Calculated properties

crystal, case, functional, mean distance from N to 3 Mo neighbours (for the defect's N) [Å]
2H-MoS₂, "N_S, 2H, expt. lattice, q = -1, defect point group C_3v", DFT-HSE06, 2.009